First-principles data

When SrTlVF6 in P-31c is calculated with r²SCAN, the magnetic moment per atom is 0.22 μ_B/atom. When Ba2ZrHfO6 in Fm-3m is calculated with MACE-MPA-0 (machine-learned potential), the volume per atom is 15.1 Å³/atom. We ran PBEsol on Zn2SnSe2Te in Imm2 and found that its mass density is 6.652 g/cm³, its mean nearest-neighbor separation is 2.730 Å, its lattice parameter a is 3.978 Å, its cell length b is 5.646 Å, its c lattice constant is 11.89 Å and its Zn-site bond length averaged over the 6 nearest neighbours is 2.778 Å. We ran PBEsol on TiHfGe₂Si₂ in C2 (remark: doubtful: it includes the strain energy of another functional's geometry) and found that its ΔH_f is -0.54 eV atom⁻¹.